{"compound": "monoclinic Al₈Mo₃", "space_group": "C2/m, No. 12", "system": "0.2 at% Al above stoichiometry, axes chosen so that β = 101°", "method": "PBEsol + transition-state theory with r²SCAN vibrations", "remark": "the same calculation in r2SCAN missed its lab check on diffusion in compounds; a lower path may exist", "activation energy for net-transport (non-tracer) diffusion of Mo along the c axis at 300 °C [eV]": 4.53, "log10 of the mass-transport (non-tracer) diffusion coefficient of Mo along the c axis in cm²/s at 100 °C": -61.9, "log10 of the mass-transport (non-tracer) diffusion coefficient of Mo along the c axis in cm²/s at 300 °C": -40.5, "log10 of the mass-transport (non-tracer) diffusion coefficient of Mo along the c axis in cm²/s at 400 °C": -34.6}